Computed values

Q: What does r2SCAN+rVV10//rev-vdW-DF2 give for an adlayer of IrCp on Ir(211) (1.82 nm² cell) (remark: not checked against measurements; a forced packing, past saturation)?
A: The average formation energy per adsorbate at a coverage of 4.9 nm⁻², relative to bulk Ir and gas-phase CH<sub>4</sub> and H<sub>2</sub> is 5.82 eV.

Q: What does rev-vdW-DF2 give for the band of the bend of OH bonded to two Hf (the 5th highest in wavenumber of 5 such; one mode per cell) at the reacting site after the step O-H* + HfI4 → O-HfI3* + HI on hydroxyl-terminated monoclinic HfO<sub>2</sub>(-111) with 2.3 terminal and 2.3 bridged OH per nm² (1.3 nm² surface cell) (remark: not checked against measurements; the product may have lower forms)?
A: The IR band intensity per simulation cell (electric field along the surface normal) is 2.2 km/mol.

Task: estimate the r²SCAN result for WBe<sub>12</sub> intermetallic (space group I4/mmm, #139) (structure optimized with r2SCAN).
Answer: ρλ along the a axis at constant λ 28.7 ×10⁻¹⁶ Ω m², ρ₀λ product along c (constant mean free path approximation) 16.8 ×10⁻¹⁶ Ω m² and ρλ (constant λ, from direction-averaged σ) 23.3 ×10⁻¹⁶ Ω m²

Task: estimate the optB88-vdW//r2SCAN+rVV10 result for the reaction Ru(tmm)(CO)3 → Ru(tmm)(CO)2* + CO* (Ru(tmm)(CO)3 = tricarbonyl(trimethylenemethane)ruthenium) at a full inhibitor layer of methanesulfonic acid (bound by MeSO3H → CH3SO3* + ½ H2; 5.4 per nm²) on clean copper (111) surface (surface cell area 1.48 nm²) (remark: not checked against measurements; a higher saddle may lie on the way; a surface atom is drawn up, over an unknown barrier; an unconfirmed saddle; the inhibitors move aside, over an unknown barrier; the reference layer relaxed to a lower form).
Answer: ΔE<sub>TS</sub> (vs. separated reactants) 1.12 eV, energy barrier with respect to the adsorbed state 1.72 eV and transition-state energy difference between the inhibited and uninhibited surfaces (inhibited − uninhibited, each at its best site) 1.16 eV

Q: What does scalar-relativistic ωB97M-V give for a single gas-phase pair of neutral F atoms (lowest-energy electronic solution found, vs. two non-interacting atoms) (remark: not checked against measurements)?
A: The interaction potential at an internuclear distance of 1.3 Å is -1.469 eV.

Task: estimate the ωB97M-V//PBE0-D3(BJ) result for the gas-phase reaction PH2(NMe2) → PH + HNMe2 (remark: not checked against measurements; the saddle lies below the separated products; the products need a change of spin).
Answer: one-step enthalpic barrier at 298 K 214.8 kJ/mol, G<sub>TS</sub> − G<sub>reactants</sub> at 298 K and 1 bar, single step 216 kJ/mol, G<sub>TS</sub> − G<sub>reactants</sub> at 500 K and 1 bar, single step 217 kJ/mol and G<sub>TS</sub> − G<sub>reactants</sub> at 700 K and 1 bar, single step 218 kJ/mol

Task: estimate the r2SCAN + Boltzmann transport with a constant mean free path result for tungsten arsenide (W<sub>2</sub>As<sub>3</sub>) (space group C2/m, #12) (r2SCAN-optimized geometry with lattice parameters b < c < a) (remark: this method missed its lab check; the bands' parts of the mean Hall coefficient nearly cancel, so unequal scattering could change even its sign).
Answer: apparent charge-carrier density from the modulus of the mean Hall constant at 295 K 4.35 ×10²² cm⁻³ and Hall mobility at 295 K normalized to a 1 nm mean free path 0.482 cm²/(V s)

Q: What does r²SCAN give for a Zn atom (neighbours O at 1.88, 1.88 and 2.09 Å; H at 1.72 Å; nearest metal In at 2.90 Å; 1.72 Å from the defect) at an O vacancy holding two H (charge +2; as one H on metal and a hydroxyl; the missing O was bonded to 3 In and 1 Zn; nearest metals Zn at 1.9 Å, In at 2.0 Å, In at 2.3 Å, In at 2.9 Å and Zn at 3.7 Å) in amorphous indium gallium zinc oxide with an atomic ratio of In:Ga:Zn = 1:1:2 (remark: not checked against measurements; a learned potential made the glass; without the cell's charged background, about 0.2 eV higher per unit of positive charge; with the core hole its sign may differ)?
A: The initial-state Zn 1s core-level shift (CLS) from the mean Zn binding energy in the defect-free film is 1.05 eV and the Zn 1s binding energy shift in the initial-state approximation, relative to the same atom without the defect is 0.98 eV.

Q: What does RPBE on r2SCAN geometries give for vacancy-mediated copper diffusion in NiAl intermetallic (space group Pm-3m, #221) (substituting for Ni, as a complex with a vacant Ni site) (remark: not checked against measurements)?
A: The vacancy–solute binding energy, positive for attraction is 0.02 eV.

Task: estimate the r²SCAN result for indium substituting for tin next to hydrogen in an interstitial position (In<sub>Sn</sub>–H<sub>i</sub>) in rutile SnO<sub>2</sub> (space group P4<sub>2</sub>/mnm, #136) (charge 0, atom: O with 1 H at 0.98 Å, 2 Sn at 2.15 to 2.17 Å and 1 In at 2.29 Å, 1.0 Å from the defect).
Answer: ground-state Bader charge of O -1.32 e and shift in the QTAIM atomic charge of O from its value in the defect-free crystal -0.03 e

Q: What does r2SCAN+rVV10 give for Al-doped rutile TiO<sub>2</sub> with 2 Al replacing Ti and 1 O vacancy per 8 formula units (most stable configuration found, (110)-oriented film coherently strained on RuO<sub>2</sub>, Cm symmetry) (remark: not checked against measurements)?
A: The Ti effective coordination number is 5.1, the Δr<sub>max</sub>(Ti) from the ideal site is 0.43 angstrom and the Δr<sub>max</sub>(O) from the ideal site is 0.28 angstrom.

Q: What does LAK on r2SCAN geometries give for a Zn atom (neighbours O at 1.94, 1.95 and 2.00 Å; nearest metal Ga at 2.94 Å; 2.58 Å from the defect) at an O vacancy (charge +1; the missing O was bonded to 2 Ga and 2 Zn; nearest metals Ga at 2.2 Å, Ga at 2.3 Å, Zn at 2.4 Å, Zn at 2.6 Å and Ga at 3.5 Å) in amorphous Ga-Zn-O with Ga:Zn = 2:1 (remark: not checked against measurements; a learned potential made the glass; the isotropic part lacks core polarization; this form is never the stable one in HSE06)?
A: The isotropic part of the ⁶⁷Zn hyperfine interaction is 68.4 MHz, the ⁶⁷Zn HFC tensor principal value of least magnitude is 61.0 MHz, the ⁶⁷Zn hyperfine tensor eigenvalue of second-largest magnitude is 63.4 MHz and the largest-magnitude principal value of the ⁶⁷Zn hyperfine tensor is 80.7 MHz.

Task: estimate the binary-encounter-Bethe (BEB) theory on Hartree-Fock orbitals with an ωB97M-V threshold result for gaseous GeOBr (name: bromooxogermanium) (remark: not checked against measurements; its ionization threshold is unsure).
Answer: total electron-impact ionization cross section Q<sub>ion</sub>(12 eV) 0.288 Å², total electron-impact ionization cross section Q<sub>ion</sub>(15 eV) 1.46 Å², total electron-impact ionization cross section Q<sub>ion</sub>(20 eV) 3.41 Å², total electron-impact ionization cross section Q<sub>ion</sub>(30 eV) 5.92 Å², total electron-impact ionization cross section Q<sub>ion</sub>(50 eV) 7.76 Å² and total electron-impact ionization cross section Q<sub>ion</sub>(70 eV) 8.03 Å²

Q: What does transition-state theory on PBE0-D3(BJ) give for the gas-phase reaction B(vinyl)3 → BH(vinyl)2 + C2H2 (remark: not checked against measurements)?
A: The log10 k∞ (s⁻¹) at 200 °C is -10.7, the log10 k∞ (s⁻¹) at 300 °C is -6.3 and the log10 k∞ (s⁻¹) at 400 °C is -3.1.

Q: What does transition-state theory on r2SCAN+rVV10 give for (1-ethyl-1,4-cyclohexadiene)(ethylbenzene)ruthenium adsorbed on a full inhibitor layer of acetic acid (bound by AcOH + NH2* → C2H3O2* + NH3; 4.3 per nm²), less one molecule per cell, on amorphous Si3N4 with 4.3 NH2 and 4.3 NH per nm² (1.16 nm² cell) (remark: not checked against measurements; crowded by its periodic images; one patch of a glass that a learned potential made; the slab has a lower form; with estimated vibrations)?
A: The activation energy of non-dissociative desorption at 250 °C (Arrhenius) is 0.91 eV, the lg(A/s⁻¹) for desorption of the undissociated molecule, T = 250 °C is 19.1, the log10 of the molecular desorption rate constant in s⁻¹ at 150 °C is 8.2, the log10 of the molecular desorption rate constant in s⁻¹ at 250 °C is 10.3 and the log10 of the molecular desorption rate constant in s⁻¹ at 350 °C is 11.7.

Task: estimate the r2SCAN+rVV10 result for t-phase HfO<sub>2</sub> (P42/nmc) with 6.25% Sc (cation-site basis) and 1.56% compensating O vacancies (O-site basis) (in-plane cell vectors of the polar phase's (001) plane scaled by -1% biaxial strain, own orientation of lowest energy, one special quasi-random Hf<sub>30</sub>Sc<sub>2</sub>O<sub>63</sub> cell) (remark: this method missed its lab check; functionals disagree widely).
Answer: tr(ε^S)/3 (static, relative) 54.9, out-of-plane static permittivity at fixed strain, fourfold axis in plane 79.9, lowest principal static dielectric constant at constant strain 17.8, ε<sub>2</sub>^S (static, ε<sub>1</sub>^S ≤ ε<sub>2</sub>^S ≤ ε<sub>3</sub>^S, principal values) 61.7 and highest principal component of the static clamped-strain permittivity 85.1

Task: estimate the detailed balance with unit sticking on r2SCAN+rVV10//rev-vdW-DF2 result for Ni(CO)4 adsorbed on Ni(111) (remark: the same calculation in rev-vdW-DF2 missed its lab check on binding energies; some starts fell apart, so it may be short-lived).
Answer: log₁₀ of the desorption rate coefficient in s⁻¹ at 200 °C -15.1, log₁₀ of the desorption rate coefficient in s⁻¹ at 300 °C -9.6 and log₁₀ of the desorption rate coefficient in s⁻¹ at 400 °C -5.7

Task: estimate the HSE06 on r2SCAN geometries result for an O atom (bonded to 1 In, 1 Ga and 1 Zn; 2.75 Å from the defect) at interstitial H (charge -1; as H on metal; nearest metals Zn at 1.6 Å, In at 2.1 Å, Zn at 2.8 Å, In at 3.0 Å and Ga at 3.3 Å) in a-InGaZnO<sub>4</sub> (remark: such values missed their lab check; a learned potential made the glass; usually not the lowest form at this charge).
Answer: ¹⁷O quadrupole coupling constant (C_Q) 5.55 MHz

Task: estimate the HSE06 (relaxed in HSE06) result for one added water molecule (whole or as two hydroxyls) in amorphous Ga-Zn oxide (Ga:Zn = 1:2) (at a site beside a void where it rests at charge 0 as two hydroxyls, with O bonded to Ga at 1.90 Å, Zn at 2.02 Å, Zn at 2.43 Å, and O bonded to Zn at 1.96 Å, Zn at 1.97 Å) (remark: a learned potential made the glass; not checked against measurements, and a related check on crystals missed; one site in one model).
Answer: energy of the dissociated state (two OH groups) relative to the molecular state -0.35 eV

Q: What does rev-vdW-DF2 with spin-orbit coupling give for a 3-layer stack of H-MoTe2 in AbA CaC AbA stacking (sites lettered from the bottom, anions in capitals) (remark: not checked against measurements)?
A: The share of the CBM partial charge density in layer 2 from the bottom is 56 % and the share of the CBM partial charge density in layer 3 from the bottom is 22 %.

Q: What does ωB97M-V//ωB97X-D3(BJ) give for Si<sub>3</sub>H<sub>8</sub>(g) dissociating to Si<sub>2</sub>H<sub>5</sub>(g) and SiH<sub>3</sub>(g) (remark: not checked against measurements)?
A: The dissociation energy at 0 K is 3.23 eV.

Task: estimate the HSE06 + transition-state theory with a kT/h prefactor result for non-defect O atom near the interface of a-InGaZnO<sub>4</sub> with an a-SiO<sub>2</sub> overlayer (interface model 2) (0.5 Å into the amorphous InGaZnO4 from interface 1, total charge +1, reaction: O-H → H on another O, sought towards the channel's middle) (remark: one path at one site in one model; an end point may not be fully relaxed; may include a change elsewhere in the stack; not checked against measurements).
Answer: common logarithm of the zero-point-corrected back-reaction rate in s⁻¹ at 125 °C 9.0 and common logarithm of the zero-point-corrected back-reaction rate in s⁻¹ at 400 °C 10.9

Task: estimate the optB88-vdW//rev-vdW-DF2 result for the reaction BO* → B* + O* on Al/Rh-terminated RhAl(110) (remark: the same calculation in rev-vdW-DF2 missed its lab check).
Answer: forward activation barrier from the adsorbed reactant 1.82 eV

Q: What does RPBE ΔSCF on r2SCAN+rVV10 geometries give for a surface Mo atom (bonded to 2 O and 10 Mo, and to Br of the adsorbate; 1.2 Å below the adsorbate-free surface's top heavy atom; one of 2 alike) beside intact adsorbed HfBr4 on Mo(110)-(2×1) with 0.5 ML of O in threefold hollow sites (0.89 nm⁻² coverage) (remark: its lab check passed, but had no case like this; partly dissociated, with a bond stretched by over 18%)?
A: The Mo 3d5/2 XPS peak position on a Fermi-referenced binding-energy scale calibrated with one measured line is 228.23 eV and the Mo 3d5/2 chemical shift referenced to the substrate's own Mo 3d5/2 line is 0.33 eV.

Q: What does r²SCAN give for vacancy-mediated copper diffusion in Zr (space group P6<sub>3</sub>/mmc, #194) (substituting for Zr, as a complex with a vacant Zr site)?
A: The magnetic moment of Cu in the lowest-energy state is 0.01 μ_B, the defect-induced volume change upon relaxation, lowest-energy state is -22.9 Å³ and the d<sub>min</sub>(Cu-Zr) in the lowest-energy configuration is 3.01 angstrom.

Q: What does HSE06 on r2SCAN geometries give for an In atom (neighbours O at 2.08, 2.10, 2.13, 2.17 and 2.21 Å; nearest metal In at 3.23 Å; 4.84 Å from the defect) at an O vacancy (charge +1; the missing O was bonded to 2 In and 1 Zn; nearest metals In at 2.0 Å, Zn at 2.1 Å, In at 2.3 Å, In at 3.1 Å and Zn at 3.8 Å) in amorphous In-Zn-O with In:Zn = 1:1 (remark: a learned potential made the glass; it may ionize in a larger cell; this form is never the stable one in HSE06)?
A: The N<sub>s</sub>↑ − N<sub>s</sub>↓ in the atom's PAW sphere is 0.002 electrons, the n<sub>p</sub>↑ − n<sub>p</sub>↓ within the atomic PAW sphere is 0.001 electrons and the n<sub>d</sub>↑ − n<sub>d</sub>↓ in the atom's PAW sphere is 0.001 electrons.

Q: What does B2GP-PLYP-D3(BJ)//ωB97X-D3(BJ) give for the gas-phase dissociative ionization e⁻ + MoCp(CO)(NO) → MoCp(NO) + CO⁺ + 2 e⁻ (remark: not checked against measurements; the double hybrid and the other functionals disagree; a ground state's spin is unsure)?
A: The thermochemical threshold E<sub>th</sub>(0 K) is 17.19 eV.

Q: What does LDA on PBEsol geometries give for randomly placed Si atoms on V sites in vanadium silicide (V<sub>3</sub>Si) (space group Pm-3n, #223) (8% of V sites, equivalent to 6.2 per 100 total lattice sites)?
A: The N(E<sub>F</sub>) is 0.96 states/(eV atom).

Q: What does HSE give for interstitial H next to interstitial H in 2H-WSe2 (space group P63/mmc) (2H polytype, at the measured lattice, charge 0, Ci but nearly C2h symmetry)?
A: The H-H bond distance at the defect site is 0.750 angstrom.

Task: estimate the ωB97M-V/SMD//B3LYP-D4 result for TS2 of the aqueous Si(OH)<sub>3</sub>-OSiH<sub>3</sub> + H2O reaction (Si–O cleavage, cluster model of SiO<sub>2</sub>) (1 further explicit water, in pure water, associative path; at this point: Si-O breaks and 2 H transfers).
Answer: Wiberg bond index of the Si–O bond to the leaving group 0.49, central Si atomic charge (IAO) 1.87 e and leaving O atom charge (IAO) -1.01 e

Task: estimate the r2SCAN + Boltzmann transport with a constant mean free path result for LuCu<sub>4</sub>Al<sub>8</sub> intermetallic (space group I4/mmm, #139) (structure optimized with r2SCAN) (remark: not checked against measurements).
Answer: orbital magnetoresistance with the field perpendicular to the current (three-axis average, field × mean free path = 100 T nm) 3.9 %, orbital magnetoresistance with the field perpendicular to the current (three-axis average, field × mean free path = 1000 T nm) 86 %, orbital Δρ/ρ (B ∥ I, three-axis average, Bℓ = 100 T nm) 2.0 % and orbital Δρ/ρ (B ∥ I, three-axis average, Bℓ = 1000 T nm) 27 %

Task: estimate the LDA on rescaled PBEsol geometries result for the step along [011] on the Al-ended (100) surface of RuAl (space group Pm-3m) (unreconstructed, one layer high, from the vicinal (6 -1 1) surface with terraces 12.6 Å wide, lowest-energy edge termination in PBEsol at midway chemical potentials, whose least coordinated atom is Al with 6 neighbours, stoichiometric) (remark: the same calculation in r2SCAN+rVV10 missed its lab check).
Answer: E<sub>step</sub> per period along the step 1289 meV and ledge energy per unit length 307.9 meV/Å